With r2SCAN+rVV10, we obtain for Fe$_{2}$SiO$_{3}$Se (No. 55) a largest atomic moment of 3.10 μB, a magnetisation of 0.00 T and a lead of parallel spins over the best other order of -52 meV per magnetic atom.
Calculations on FeGa (P4/mmm) with r2SCAN with spin-orbit coupling, self-consistent yield a self-consistent anisotropy constant K in r2SCAN of -2.82 MJ/m³ and a self-consistent anisotropy energy per magnetic atom in r2SCAN of -0.454 meV.
With r²SCAN, we obtain for Sr$_{2}$Y$_{2}$Se$_{5}$ (No. 12) (spin-unpolarized) a density of 4.61 g/cm³ and a cohesive energy of 4.96 eV/atom.
Calculations on Fe$_{2}$Se$_{3}$ (diiron triselenide) (No. 164) with r²SCAN yield a formation energy of -0.3 eV per atom.